Simulation summary

Sc₅GaN₆ in No. 12 was studied in MACE-MPA-0 (machine-learned potential), where its lowest ω_opt(Γ) (< 0 if imaginary) equals 83.48 cm⁻¹.
Within GGA-PBE, AuCuSb₂ in No. 164 is found to have a lowest ω_opt(Γ) (< 0 if imaginary) of 63.27 cm⁻¹.
An ultrathin sheet of VSnS₄ (+2% equibiaxial in-plane strain) was studied in GGA-PBEsol, where its lowest ω_opt(Γ) (< 0 if imaginary) equals -175.4 cm⁻¹.
Within PBE+D3(BJ), ZrS₂ in No. 164 is found to have a lowest ω_opt(Γ) (< 0 if imaginary) of 157.4 cm⁻¹.
Within GGA-PBEsol, GaAlBN₃ in No. 156 (at p = 7.5 GPa) is found to have a lowest ω_opt(Γ) (< 0 if imaginary) of 134.9 cm⁻¹.
Fe2PdNi in Pmm2 was studied in PET-OMat-S (machine-learned potential), where its lowest ω_opt(Γ) (< 0 if imaginary) equals 107.7 cm⁻¹.
Within PET-MAD-S 1.6 (machine-learned potential), rock-salt SiC in No. 225 (biaxially strained by +2% in the (001) plane) is found to have a lowest ω_opt(Γ) (< 0 if imaginary) of 270.1 cm⁻¹.
NbTiSi₄ in No. 38 was studied in PET-OMat-S (machine-learned potential), where its lowest ω_opt(Γ) (< 0 if imaginary) equals 147.7 cm⁻¹.
Within rVV10, Ge₃Si in No. 115 (biaxially strained by -2% in the (100) plane) is found to have a lowest ω_opt(Γ) (< 0 if imaginary) of 80.29 cm⁻¹.
Sr2FeTeO6 in I4/m was studied in PET-OMat-S (machine-learned potential), where its lowest ω_opt(Γ) (< 0 if imaginary) equals -43.05 cm⁻¹.
Within GGA-PBE, Na2TaNbO6 in R3 (+3% biaxial strain in the (0001) plane) is found to have a lowest ω_opt(Γ) (< 0 if imaginary) of 37.07 cm⁻¹.
Within GGA-PBEsol, Sn2Cu in Fm-3m is found to have a lowest ω_opt(Γ) (< 0 if imaginary) of 116.5 cm⁻¹.
Within Tersoff (force field), CSi3 in P3m1 (+1% uniaxial strain along [0001], other dimensions held) is found to have a lowest ω_opt(Γ) (< 0 if imaginary) of 202.8 cm⁻¹.
Within SevenNet-0 (machine-learned potential), AlNO4 in P3121 is found to have a lowest ω_opt(Γ) (< 0 if imaginary) of 86.39 cm⁻¹.
Within PBE+D3(BJ), CdTeMoO6 in P-421m is found to have a lowest ω_opt(Γ) (< 0 if imaginary) of 45.33 cm⁻¹.
Within GGA-PBE, Y₂GeSnO₇ in No. 8 is found to have a lowest ω_opt(Γ) (< 0 if imaginary) of 80.48 cm⁻¹.
Within GGA-PBEsol, TiSiO₄ in No. 65 (+4.5% strain applied along the [001] axis) is found to have a lowest ω_opt(Γ) (< 0 if imaginary) of 79.98 cm⁻¹.
Al2CS in R3m (+0.5% uniaxial strain along [1-100]) was studied in GGA-PBE, where its lowest ω_opt(Γ) (< 0 if imaginary) equals 146.3 cm⁻¹.
KLiTe₂ in No. 194 (at p = 1 GPa) was studied in PET-OMAD-S (machine-learned potential), where its lowest ω_opt(Γ) (< 0 if imaginary) equals -31.58 cm⁻¹.
Within SevenNet-l3i5 (machine-learned potential), LaScAl2O6 in P4/mmm is found to have a lowest ω_opt(Γ) (< 0 if imaginary) of -253.4 cm⁻¹.
fluorite-type CoSi₂ (-1% strain applied along the [111] axis) was studied in GFN1-xTB (tight binding), where its lowest ω_opt(Γ) (< 0 if imaginary) equals 309.8 cm⁻¹.
BeLu₂P₂S in No. 187 was studied in PET-MAD-S 1.6+D3(BJ) (machine-learned potential), where its lowest ω_opt(Γ) (< 0 if imaginary) equals 30.85 cm⁻¹.
Within SevenNet-0 (machine-learned potential), an ultrathin sheet of BiSbTe₃ (+1.5% equibiaxial in-plane strain) is found to have a lowest ω_opt(Γ) (< 0 if imaginary) of 35.59 cm⁻¹.
CsTlF₂ in No. 123 was studied in GGA-PBEsol, where its lowest ω_opt(Γ) (< 0 if imaginary) equals -141.5 cm⁻¹.